Computed values

* C8H9ClN4O [P-1]: r²SCAN+rVV10 nearest-neighbour H–N distance 1.01 angstrom, nearest-neighbour C–H distance 1.08 angstrom, nearest-neighbour C–N distance 1.30 angstrom, nearest-neighbour C–O distance 1.36 angstrom, nearest-neighbour C–C distance 1.37 angstrom, nearest-neighbour H–Cl distance 2.01 angstrom
* Y-Fe-Ni compound Y3Fe2Ni7 [R-3m, rhombohedral]: r2SCAN density of states at the Fermi energy 0.63 per eV per atom
* manganese palladium gallium antimonide (Mn2Pd4GaSb) [R-3m, rhombohedral]: r2SCAN (remark: metallic, and in good metals electrons carry most of the heat) bulk/shear modulus ratio 5.87, compressional wave velocity 4.17 km s⁻¹, transverse wave speed c_T 1.55 km s⁻¹, average speed of sound 1.76 km s⁻¹, Debye temperature 210 K, minimum phonon thermal conductivity 0.65 W/(m·K)
* ordered Na1.5Li0.5TiO3 [C2/m, monoclinic]: r²SCAN shifted to the HSE06 gap long-wavelength refractive index 1.98, electronic dielectric constant 3.90, n(589 nm) 2.03, birefringence Δn at long wavelengths 0.130, birefringence value (Δn) at λ = 589 nm 0.147, Abbe no. 26
* Sb2OS2 [Cmc2_1, orthorhombic]: r²SCAN+rVV10 electron effective mass along the b axis 0.17 m_0, m_e* along a 0.29 m_0, m_e* along c 0.89 m_0
* KYTeS [R3m]: r²SCAN+rVV10 m_h (∥ ab) 0.47 m_0, m_h* (∥ c) 4.1 m_0
* Th6BS5 [C2/m, monoclinic]: r2SCAN formation energy from the elements -1.80 eV atom⁻¹
* lithium thallium neptunium fluoride (LiTlNpF6) [P-31c, trigonal]: r²SCAN shifted to the HSE06 gap photon energy hν at the 1 per micron onset of direct absorption 6.20 eV, calculated absorption onset relative to the band gap 2.03 eV, photon energy hν at the 10 per micron onset of direct absorption 8.06 eV, α_direct at λ = 589 nm 0.00 per μm, ideal solar cell efficiency for a 0.5 μm thick absorber with direct absorption only 0.0 %
* Co-Ni-Cu compound Co3Ni3Cu [P6_3/m, hexagonal]: r2SCAN net magnetization 1.12 μB per atom
* francium aluminum hydride (Fr3Al2H9) [P6_3/mmc, hexagonal]: r2SCAN energy above the convex hull 0.0 meV per atom, density ρ 4.57 g/cm³, formation energy per atom including spin-orbit coupling -0.301 eV atom⁻¹
* Cu5SbCl12 [C2/m]: r²SCAN+rVV10 separation of the two highest valence bands in the VBM spin channel 0.65 eV
* Ta2V2AuC3 [P63/mmc]: r2SCAN ρλ along the worst axis 31.4 ×10⁻¹⁶ Ω m²